amorphous SiO2 surface with 4.1 OH groups per nm², band of the O-H stretch of hydrogen-bonded OH bonded to Si (the 2nd highest in wavenumber of 3 such; one mode per cell) at the reacting site after the step O-H* + SiMe3(NMe2) → O-SiMe2(NMe2)* + CH4, 1.5 nm² per periodic cell by r2SCAN+rVV10 (remark: not checked against measurements; one small patch, and a learned potential made the glass; noisy force constants; the product may have lower forms) -> I_IR per cell (E ⊥ surface) 0.2 km/mol